Calculated properties

isolated slab with 6 metal-atom layers built from bulk P42/nmc HfO2 in the (101) orientation, indexed on a 3.6 × 3.6 × 5.2 Å cell, with 2 H2O taken up on each face, doped with 1 Al for Hf and 1 interstitial H per 45 Å² cell, dopants in the outermost cation layer at the face with the lower vacuum level before doping / r2SCAN on r2SCAN+rVV10 geometries (remark: the same calculation in r2SCAN+rVV10 missed its lab check; the doped film is only metastable; the doped film is only metastable with the dopants in the middle) / energy of segregation from the centre of the film (negative if exothermic): -1.414 eV per Al
single Ga adatom on Cl-terminated Si(111) (one Cl per surface Si atom) / rev-vdW-DF2 (remark: the same calculation in r2SCAN+rVV10 missed its lab check on metal adatoms) / E_ads (vs. isolated atom, negative = bound): -1.602 eV
clean GaAs(110) surface, surface Ga atom (bonded to 3 As, and to N of the adsorbate; 0.4 Å below the adsorbate-free surface's top heavy atom) beside intact adsorbed N2H4, coverage 0.74 per nm² / PBEsol ΔSCF on r2SCAN+rVV10 geometries (remark: its lab check passed, but had no case like this) / Ga 2p3/2 BE shift from the substrate signal: 0.05 eV
P occupying a subsurface interstitial site under ferromagnetic Ni(100), 1.8 P atoms/nm², most stable site 2.15 to 4.3 Å deep / RPBE on rescaled rev-vdW-DF2 geometries (remark: the same calculation in rev-vdW-DF2 missed its lab check on pure metals) / absorption energy of P relative to PH3(g) − 3/2 H2(g) (negative = exothermic): 1.21 eV / energy referenced to phosphorus adsorbed on the surface: 3.18 eV
an O vacancy with added 2 F near the interface of orthorhombic HfO2(100) on amorphous SiO2, 0.3 Å into the orthorhombic HfO2 from interface 1 / HISS (remark: one site in one model; not checked against measurements) / passivation energy referenced to molecular F2, negative when exothermic, with EF at mid-gap of orthorhombic HfO2: -7.46 eV / passivation reaction energy (negative if exothermic) from 2 HF, releasing H2 (Fermi level at mid-gap of orthorhombic HfO2): -1.38 eV
rutile TiO2 with 2 Ti replaced by Ga and 1 by Mo in a supercell of 16 formula units, lowest arrangement found, stress-free, space group Fmm2, the ideal rutile cell's axes a ≤ b / DFT (LDA) (remark: the same calculation in PBEsol on the r2SCAN+rVV10 structure missed its lab check) / optical relative permittivity parallel to a: 7.05 / clamped-ion permittivity along the b axis: 7.05 / electronic (ion-clamped) permittivity along c: 8.30
ordered AlSb0.125As0.875 in F-43m, interstitial iron, an ordered alloy / DFT-r2SCAN / Bader charge on Fe for defect charge state q = +2: 0.61 e / Bader charge on Fe for defect charge state q = +1: 0.26 e / Bader charge on Fe for defect charge state q = 0: -0.15 e
dissociation C4H6O5 ⇌ C4H5O5⁻ + H⁺ in water, ligand, in any protonation state: L-malate / PBE0-D3(BJ)/SMD//B3LYP-D4 with no outer waters and a literature proton hydration energy (remark: the same calculation in ωB97M-V/SMD missed its lab check; the method's mean absolute error on like measurements is 3.8 log units) / acid dissociation exponent at 25 °C: 5.2
a shorted capacitor of wurtzite Ga0.67Sc0.33N (0001) between Hf(0001) electrodes, 8 cation planes thick, ordered alloy with zigzag chains of the rarer cation, hcp Hf strained to fit the film, single domain, planes counted from the interface that the polarization points away from / r2SCAN+rVV10 (remark: not checked against measurements; an interface reacted) / out-of-plane polar cation–anion displacement in cation layer 1: 2.85 Å / out-of-plane polar cation–anion displacement in cation layer 2: 0.62 Å / out-of-plane polar cation–anion displacement in cation layer 3: 0.57 Å / out-of-plane polar cation–anion displacement in cation layer 4: 0.58 Å / out-of-plane polar cation–anion displacement in cation layer 5: 0.59 Å / out-of-plane polar cation–anion displacement in cation layer 6: 0.62 Å
gaseous PtMe3, name: trimethylplatinum / binary-encounter-Bethe (BEB) theory on G0W0 levels//ωB97X-D3(BJ) (remark: not checked against measurements) / σ_max (total electron-impact ionization): 18.0 Å² / electron energy at which the ionization cross section peaks: 70 eV
the reaction CH3C(CH3)CH3* → CH3C(CH2)CH3* + H* on Al/Ru-terminated RuAl(110) / rev-vdW-DF2 (remark: this method missed its lab check) / activation energy (Ea) relative to the adsorbed reactant state: 0.01 eV
amorphous In-Ga-Zn-O (In:Ga:Zn = 3:2:1), In atom (bonded to 6 O; 3.52 Å from the defect) at interstitial H (charge +1; as a hydroxyl; nearest metals Zn at 2.4 Å, In at 2.6 Å, Zn at 2.8 Å, Ga at 3.2 Å and Ga at 3.4 Å) / DFT-r2SCAN (remark: not checked against measurements; a learned potential made the glass; without the cell's charged background, about 0.2 eV higher per unit of positive charge; with the core hole its sign may differ) / initial-state chemical shift of the In 1s binding energy from its mean in the defect-free film: -0.08 eV / ΔEB(In 1s, initial state) with respect to the same site in the defect-free cell: -0.08 eV
layered hexagonal (held flat) AlN with Mg on 8.33% of the cation sites and Si on 8.33% of the cation sites, clamped to the wurtzite phase's (0001) plane at +2% biaxial strain, one quasi-random Al40Mg4Si4N48 cell / HSE06 on r2SCAN+rVV10 geometries (remark: not checked against measurements) / valence-band edge referenced to that of the wurtzite film, with anion-site alignment: 0.95 eV / E_CBM − E_CBM(wurtzite film), aligned at the anions: 0.83 eV
amorphous ternary oxide containing gallium and zinc in a mole ratio of 1 to 1, Zn atom (bonded to 5 O at 1.86 to 2.35 Å), defect-free, quenched sample 8 / HSE06 on r2SCAN geometries (remark: such values missed their lab check; a learned potential made the glass) / ⁶⁷Zn quadrupole coupling constant (C_Q): -33.4 MHz
ordered Ga0.75Al0.25P in P-43m, substitutional arsenic on the aluminum site, an ordered alloy / DFT-HSE06 / most positive thermodynamically stable charge state: 2 e
antipolar orthorhombic Pbca ZrO2 with a strontium cation fraction of 6.25% and a compensating oxygen-vacancy concentration of 3.12% of O sites, clamped to the polar phase's (001) plane at -2% biaxial strain, in its own lowest orientation, one quasi-random Zr30Sr2O62 cell / HSE06 on r2SCAN+rVV10 geometries (remark: not checked against measurements) / energy difference from the polar Pca2_1 film, E − E_film(Pca2_1): -47.9 meV per formula unit
gas-phase TS for protolytic formation of Al(C2H5)(OH)2 from Al(C2H5)2(OH) and H2O with release of C2H6, singlet path / ωB97X-D3(BJ) / length of the developing hydrogen–carbon bond: 1.51 Å / MBO of the forming H–C bond: 0.31
reaction Co(Me-amd)2* → Co(Me-amd)* + Me-amd* on Co/Si-terminated CoSi2(110), Me-amd: N,N'-dimethylacetamidinate / rev-vdW-DF2 (remark: this method puts whole depositions too far uphill) / surface reaction energy ΔE, each adsorbate in its own cell: -2.48 eV
monoclinic hafnium oxide, substitutional indium on the hafnium site paired with interstitial lithium, charge +1, spin 1/2, about C1 symmetry, nucleus: Hf with 7 O at 2.07 to 2.19 Å, 2.16 Å from the atom with the most spin / r2SCAN on HSE06 geometries (remark: the isotropic part lacks core polarization) / ¹⁷⁷Hf Fermi contact hyperfine interaction: -18.7 MHz / ¹⁷⁷Hf anisotropic hyperfine parameter b (A∥ = a + 2b): -0.60 MHz
Si(OH)3-NHSi(NH2)3 cluster (model of Si3N4) at the intermediate of aqueous Si-N bond cleavage by H3PO4, 3 further explicit waters, etchant at 1 mol/L, associative path; at this point: adduct / ωB97M-V/SMD//B3LYP-D4 / Si–N(leaving group) Wiberg bond index: 0.34 / q_IAO(central Si): 1.85 e / IAO charge q(N) of the leaving atom: -0.96 e
Zn2SnO4 (P4122), with 6.25% of Zn replaced by Al (1.5 × 10^21 cm^-3), periodic array of neutral dopants, site beside 6 O, at the undoped r2SCAN lattice, site symmetry 2, no spin-orbit coupling / TASK on r2SCAN geometries (remark: not checked against measurements) / Fermi level position above the CBM (pristine host, same electron density, compensating jellium): 1.301 eV
an extra Mg atom in amorphous WO3, charge +2, mean over cells / DFT-r2SCAN (remark: a learned potential made the glass; a saddle is unconfirmed) / Bader charge of Mg at the highest-energy point of the migration path: 1.79 e / total magnetisation at the diffusion saddle point: 0.0 μ_B / Mg nearest-neighbor distance at the top of the migration barrier: 1.96 Å / E_strain of the glass (transition state of migration): 2.43 eV
amorphous In-Ga-Zn-O (In:Ga:Zn = 1:1:4), O atom (bonded to 1 In, 1 Ga and 2 Zn; 3.78 Å from the defect) at interstitial H (charge +1; as a hydroxyl; nearest metals Zn at 2.3 Å, Ga at 2.4 Å, Zn at 2.5 Å, Ga at 2.6 Å and Zn at 3.1 Å) / DFT-r2SCAN (remark: such values missed their lab check; a learned potential made the glass; includes a lasting rearrangement of the glass) / nuclear quadrupole coupling constant C_Q of ¹⁷O: 3.59 MHz / η (EFG): 0.63
clean cubic TaN(100) in a distorted geometry, Cl atom (in Cl4MoO; bonded to Mo) of reacted MoOCl4 (split into Cl4Mo (on N and Ta) and O (on Ta)), coverage 0.65 per nm² / RPBE ΔSCF on r2SCAN+rVV10 geometries (remark: not checked against measurements; the thin slab distorts; the surface is metastable, as it has a lower form; the slab is probably too thin, so it may be 0.4 eV off; other products may be lower) / BE(Cl 2p3/2) + Φ(adsorbate-free surface) − BE(Cl 2p3/2, Cl bonded to Mo in MoOCl4 gas): -5.13 eV